{"compound": "Si(OH)₃-SnH₃ + CH3C(O)OOH reaction in water (Si-Sn bond oxidation, cluster model of SiGeSn)", "system": "reactants plus 3 explicit H2O, etchant conc. 1 M, multistep oxidative route", "method": "ωB97M-V/C-PCM//B3LYP-D4", "remark": "this method missed its lab check", "complexation free energy at 25 °C (reactant complex minus separated reactants) [kJ mol⁻¹]": 22.8, "ΔG_TS1 relative to the sum of the isolated reactants (Si–O bond making, T = 25 °C) [kJ mol⁻¹]": 73.0, "G_rel of the 1st intermediate (adduct, T = 25 °C, referenced to separated reactants) [kJ mol⁻¹]": 58.7, "free energy of the second transition state (Si–Sn bond breaking and hydrogen transfer) with respect to the isolated reactants at 25 °C [kJ mol⁻¹]": 58.8, "Gibbs energy of the 2nd intermediate with respect to the infinitely separated reactants at 25 °C (bond ruptured, new group attached to the centre) [kJ mol⁻¹]": 42.3, "Gibbs energy of the third transition state relative to the separated reactants (Sn-O forms and O-O breaks, 25 °C) [kJ/mol]": 62.7}
{"compound": "SiMe4 adsorbed on amorphous InGaZnO4 with 6.9 OH per nm²", "system": "non-dissociative adsorption, θ = 0.86 nm⁻²", "method": "r2SCAN+rVV10", "remark": "one small patch, and a learned potential made the glass; the surface is metastable, as it has a lower form", "shortest nonbonded C···H distance between adsorbate C and surface H [angstrom]": 2.33}
{"compound": "the gas-phase reaction InMe2(NHtBu) → InMe2(NH2) + Me2C=CH2", "method": "CCSD(T)//PBE0-D3(BJ)", "remark": "not checked against measurements", "one-step enthalpy of the transition state relative to the reactants at 298 K [kJ mol⁻¹]": 272.3}
{"compound": "beta-Ga₂O₃", "system": "C–Si complex (C_O–Si_Ga), most stable geometry for each charge state", "method": "HSE06", "remark": "not checked against measurements", "relaxation volume in charge state 0 [Å^3]": -0.1}
{"compound": "amorphous SiO₂ after drying, with 1.4 free OH/nm² and exposed, strained Si centers", "system": "C atom (bonded to 2 H and 2 C; one of 2 alike) of intact adsorbed BuNH2, θ = 0.69 nm⁻²", "method": "r2SCAN ΔSCF on r2SCAN+rVV10 geometries", "remark": "its lab check passed, but had no case like this; one small patch, and a learned potential made the glass; the surface is metastable, as it has a lower form", "C 1s core-level binding energy (CLBE, from the surface's pre-adsorption vacuum level, aligned to one measured peak) [eV]": 290.84}
{"compound": "silicon (100)-(2×1) with a single fluorine on each dimer atom", "system": "etch step (*Si)2(*SiF)SiF + H(g) → (*Si)(*SiF)SiHF + *Si• (H• breaking the Si-Si back bond), surface unit cell of 1.18 nm²", "method": "r2SCAN+rVV10", "zero-point energy correction to the reaction energy, from separated reactants to product [eV]": 0.19}
{"compound": "MoSi₂", "space_group": "I4/mmm", "system": "free-standing [110] nanowire (d = 0.58 nm), 9-atom Mo₃Si₆ repeat unit, axial transport at 300 K", "method": "r²SCAN", "remark": "not checked against measurements; partly reconstructed from the ideal cut; gapped, so only thermal carriers conduct and the value is very unsure", "G_ball [G₀]": 0.0258, "Sharvin conductance per unit area [×10¹⁵ S/m²]": 0.0075, "bulk-normalized ballistic conductance per area": 0.0669, "conductivity relative to bulk at the same constant relaxation time": 0.0257}
{"compound": "GaAs", "system": "C interstitial (Cᵢ), charge 0, spin 1, about Cs symmetry, nucleus: Ga with 4 As at 2.41 to 2.44 Å, 3.52 Å from the atom with the most spin, mean of 2 alike", "method": "DD-PBE0 on HSE06 geometries", "atomic spin population (Voronoi partitioning) [electrons]": 0.047}
{"compound": "bare Ru(0001)", "system": "reaction HfCl4 → HfCl3* + Cl* at a full inhibitor layer of trimethylamine (bound by NMe3 → C3H8N* + ½ H2; 3.2 per nm²), less one molecule per cell,, 1.57 nm² cell, gas at 10 Pa", "method": "transition-state theory on rev-vdW-DF2//r2SCAN+rVV10", "remark": "not checked against measurements; with estimated vibrations", "activation energy of the reaction from the adsorbed state, from the local Arrhenius slope at 250 °C [eV]": 0.46, "common logarithm of the forward reaction rate coefficient (per second, from the adsorbed state) at 250 °C": 8.7, "log10(k_−1/s⁻¹) for the reverse step at 250 °C": 10.0, "log₁₀ of the forward reaction rate per surface site (s⁻¹) at 250 °C, back reaction ignored": 4.1}
{"compound": "the aqueous equilibrium [MoO3(C2O4)(H2O)]²⁻ + C2H2O4 ⇌ [MoO2(C2O4)2]²⁻ + 2 H2O", "system": "ligand, in any protonation state: oxalate", "method": "r2SCAN-D4/SMD//B3LYP-D4 with 12 explicit outer waters", "remark": "not checked against measurements, and ωB97M-V/SMD's mean absolute error on binding constants is 1.8 log units", "log Keq at 25 °C": 0.6}
{"compound": "BOF₃²⁻ (aq)", "system": "T-4 geometry, singlet spin state", "method": "B3LYP-D4/C-PCM with no outer waters", "ZPE [kJ mol⁻¹]": 33.4, "CN(B)": 4}
{"compound": "amorphous gallium zinc oxide with an atomic Ga:Zn ratio of 5:1", "system": "Ga atom (bonded to 4 O; 3.48 Å from the defect) at interstitial H (charge -1; as H on metal; nearest metals Ga at 1.6 Å, Ga at 2.4 Å, Ga at 2.9 Å, Ga at 3.0 Å and Zn at 3.1 Å)", "method": "r²SCAN", "remark": "not checked against measurements; a learned potential made the glass; usually not the lowest form at this charge; without the cell's charged background, about 0.2 eV higher per unit of positive charge; with the core hole its sign may differ", "initial-state gallium 1s core-electron binding energy minus its mean value in the film without defects [eV]": 0.23, "initial-state Ga 1s core-level shift (CLS) from the same atom's binding energy in the pristine structure [eV]": -0.08}
{"compound": "SiCl₃CH₂CHCH₂ surface species on a CoSi₂(111) slab with silicon termination", "method": "r2SCAN+rVV10//rev-vdW-DF2", "remark": "the same calculation in rev-vdW-DF2 missed its lab check", "adsorption energy ΔE_ads (exothermic negative) [eV]": -0.88, "formation energy relative to CH₄(g), SiH₄(g), HCl(g) and H₂(g) [eV]": -0.21}
{"compound": "electron-impact ion-pair formation from gas-phase Ta(SiH₃)F₄ giving Ta(SiH₃)F₃⁺ and F⁻", "method": "B2GP-PLYP-D3(BJ)//ωB97X-D3(BJ)", "remark": "not checked against measurements", "thermochemical onset at 0 K [eV]": 9.85}
{"compound": "V_N near the interfaces of Si₃N₄ on polar-terminated GaN", "system": "1.5 Å into amorphous Si₃N₄ from interface 1 (Ga face, (0001), of GaN), site bonded to 1 Ga + 2 Si", "method": "HISS", "remark": "one site in one model; the defect moves or rebonds away from this site; the same calculation in HSE06 missed its lab check", "defect effective U parameter centered on charge state 0 [eV]": -0.71}
{"compound": "polar orthorhombic (space group No. 29) ZrO₂ co-substituted with La (6.25% of cation sites) and Ti (3.12% of cation sites) plus compensating O-site vacancies (1.56% of O sites)", "system": "zero stress, single Zr₂₉La₂TiO₆₃ SQS, homogeneous polarization switching via the tetragonal phase", "method": "HSE06 on r2SCAN+rVV10 geometries", "remark": "not checked against measurements", "ferroelectric switching barrier [meV per formula unit]": 18.4}
{"compound": "Mn-doped Σ9 (221)[1-10] symmetric tilt grain boundary in fcc Ir", "system": "substitutional (Ir replaced), solute loading 1.13 atoms per nm²", "method": "PBEsol + Landauer transport", "remark": "the same calculation in r2SCAN missed its lab check on pure metals' clean boundaries; what a magnetic solute adds depends strongly on the functional; may not be converged", "specific resistance, ↑ spin channel only [fΩ m²]": 1.24, "RA of the spin-down channel alone [fΩ m²]": 1.35}
{"compound": "Sn-substituted perovskite SrTiO₃ (2 Sn on Ti sites per 8 formula units)", "system": "one SQS realization, cell and ions fully relaxed at 0 GPa, Cc, axes apc ≤ bpc ≤ cpc", "method": "GGA-PBEsol", "remark": "not checked against measurements; the cell is polar, so this may be a frozen ferroelectric's response; omits the quantum motion that keeps real SrTiO3 non-polar; includes local shifts around the defects", "ionic polarization calculated from formal charges [μC/cm2]": 11.4}
{"compound": "e + SiCl₃(NSi₂H₆) → Cl + SiCl₂(NSi₂H₆)+ + 2e (dissociative ionization, gas phase)", "method": "ωB97M-V//ωB97X-D3(BJ)", "remark": "not checked against measurements", "thermochemical onset at 0 K [eV]": 11.64}
{"compound": "self-trapped holes (a peroxide at charge +2) in amorphous In-Ga-Zn oxide (In:Ga:Zn = 1:4:1)", "system": "on atoms within a few Å of an O site at the top of the valence band, originally bonded to Ga at 1.80 Å, In at 2.07 Å, Zn at 2.09 Å", "method": "HSE06 (relaxed in HSE06)", "remark": "a learned potential made the glass; not checked against measurements, and a related check on crystals missed; one site in one model; includes a lasting rearrangement of the glass", "charge-state transition level (2+/0) under the CBM [eV]": 1.94, "charge-state transition level (2+/+) under the CBM [eV]": 1.39, "donor ionization energy (+/0) [eV]": 2.49, "charge-state transition level (2+/0) referenced to the VBM [eV]": 1.10, "charge-state transition level (2+/+) referenced to the VBM [eV]": 1.65, "charge-state transition level (+/0) referenced to the VBM [eV]": 0.55}
{"compound": "the reaction CH3N* → CH2N* + H* on Co(0001)", "method": "rev-vdW-DF2", "remark": "this method missed its lab check", "activation energy (Ea) relative to the adsorbed reactant state [eV]": 0.71}
{"compound": "MoSF₂ + F⁺ + 2e⁻ channel in the electron ionization of gas-phase MoSF₃", "method": "CCSD(T)//ωB97X-D3(BJ)", "remark": "not checked against measurements; some of this molecule's thresholds have a large triples correction", "thermochemical onset at 0 K [eV]": 21.91}
{"compound": "gaseous MoOCl(OtBu)", "system": "name: (tert-butoxo)chlorooxomolybdenum", "method": "r2SCAN-D4//ωB97X-D3(BJ)", "remark": "not checked against measurements", "vertical ionization energy [eV]": 8.00, "adiabatic ionization energy (AIE) [eV]": 7.61, "vertical first electron affinity [eV]": 1.17, "adiabatic electron affinity (AEA) [eV]": 1.35, "anion VDE [eV]": 1.48}
{"compound": "Hf(C₂O₄)(OH)₃(H₂O)⁻ (aq)", "system": "distorted octahedral, singlet, ligand bound by 2 carboxyl O; ligand, in any protonation state: oxalate", "method": "ωB97M-V/SMD//B3LYP-D4 with no outer waters", "E(HOMO) [eV]": -9.910, "E_LUMO (possibly a diffuse state) [eV]": 0.749, "implicit solvation energy [kJ mol⁻¹]": -342.3, "total dipole moment (COM origin) [D]": 13.85}
{"compound": "the product complex of the gas-phase abstraction TiF4 + SiCl3 → TiF3 + SiCl3F", "system": "doublet", "method": "PW6B95-D3(BJ)//ωB97X-D3(BJ)", "remark": "not checked against measurements", "enthalpy at 298 K with respect to the infinitely separated reactants [kJ mol⁻¹]": -115.9}
{"compound": "the gas-phase dissociative electron attachment e⁻ + CH2FCH2F → CH2FCH2⁻ (as loosely held pieces) + F", "system": "parent molecule: 1,2-difluoroethane", "method": "B2GP-PLYP-D3(BJ)//ωB97X-D3(BJ)", "remark": "not checked against measurements", "thermochemical onset at 0 K [eV]": 2.85}
{"compound": "ferroelectric LiTaO₃", "space_group": "R3c", "system": "Mo-on-Ta substitution (Mo_Ta)", "method": "r2SCAN with HSE06 band edges", "remark": "less sure for a partly filled d or f shell; the host's gap is unsure", "charge-state transition level (-/2-) referenced to the VBM [eV]": 4.13, "charge-state transition level (-/2-) under the CBM [eV]": 1.30}
{"compound": "the gas-phase dissociation MoMeF3 → MoMeF2 + F", "method": "CCSD(T)//ωB97X-D3(BJ)", "remark": "not checked against measurements", "BDE at 0 K [eV]": 5.06}
{"compound": "aminated monoclinic HfO2(001), with 3.8 bridging NH2 and 3.8 bridging OH per nm²", "system": "reaction N-H* + SiMe3(NMe2) → N-SiMe3* + HNMe2 (first ligand exchange), surface cell area 1.06 nm²", "method": "ωB97M-V//r2SCAN+rVV10", "remark": "r2SCAN+rVV10 missed its lab check on barriers", "activation energy from the adsorbed state [eV]": 1.57, "ETS relative to separated reactants [eV]": 0.80, "activation energy of the reverse reaction starting from the adsorbed products [eV]": 1.56, "overall activation energy, largest rise from any state to a later one, with desorption included [eV]": 1.57}
{"compound": "PH3 adsorbed on Ru/Si-terminated CsCl-type RuSi(110)", "method": "RPBE//rev-vdW-DF2", "remark": "the same calculation in rev-vdW-DF2 missed its lab check; some starts fell apart, so it may be short-lived", "adsorption energy ΔE_ads (exothermic negative) [eV]": -0.92}
{"compound": "gas-phase dissociative ionization e⁻ + GeMe(SiH3) → Ge(SiH3)⁺ + CH3 + 2 e⁻", "method": "B2GP-PLYP-D3(BJ)//ωB97X-D3(BJ)", "remark": "not checked against measurements", "thermochemical onset at 0 K [eV]": 10.09}
{"compound": "BaPt", "space_group": "P6₃/mmc", "system": "r2SCAN-relaxed structure", "method": "GGA-PBEsol", "average Fermi velocity [×10⁵ m/s]": 5.43}